Calculations on a (1 1 1)-oriented surface of Sn2Au in Fm-3m (3.9 Å film) with r²SCAN+SOC yield a work function of 4.3 eV.

Calculations on a freestanding sheet of CdI2-type iron(II) bromide (1 layer) with LDA yield a work function of 5.4 eV.

Calculations on a film, in (11-20) orientation, of barium disilicide (about 10 Å thick) with PBE yield a work function of 3.0 eV.

Calculations on the (11-20) surface of Pt2CdSn in P-6m2 (4.1 Å film) with LDA yield a work function of 4.8 eV.